formula, space group, method, density of states within about 0.2 eV of the Fermi energy [states/eV per atom], average Fermi velocity [10⁵ m/s]
CuGeAsTe, R3m, DFT (r2SCAN), 0.266, 4.420